Calculated properties

VGaC2 (P3m1), Ge on the Ga site (4-fold site), 1 out of 8 / DFT-PBEsol (remark: doubtful) / ΔE_sub -0.60 eV
Ag2Li (P2/m), (001)-oriented surface, 6.9 Å slab / DFT-PBEsol / work function Φ 4.06 eV
SnSi2Ge3 (P3m1), (11-20)-oriented surface, 8.1 Å slab, dangling bonds saturated with H / DFT (r2SCAN) (remark: doubtful: it includes the strain energy of another functional's geometry) / surface energy referenced to the bulk and molecular H2 0.195 J m⁻²
Co2Cr (I4/mmm) / PET-OMat-S (machine-learned potential) / E_f 0.09 eV atom⁻¹
GeSiO4 (P21/c), Bi substituting for Ge, 1 in 8 / hybrid DFT (HSE06) / theoretical width of the largest electronic gap close to E_F 1.565 eV / theoretical ε(lowest unoccupied) − ε(highest occupied) 1.117 eV / total spin magnetic moment of the cell 1 μ_B / largest on-site spin moment 0.153 μ_B
Cr, thin (111)-oriented layer, approximately 11 Å thick, with Co on the outermost Cr sites / DFT-PBEsol / work function Φ 4.58 eV
RhSi (P21/c), (010)-oriented surface, 4.6 Å slab / DFT (LDA) (remark: doubtful: it includes the strain energy of another functional's geometry) / E_surf 2.00 J m⁻²
Cd2HgZn2S5 (R3m) / DFT-PBE / Θ_D (elastic) 235.9 K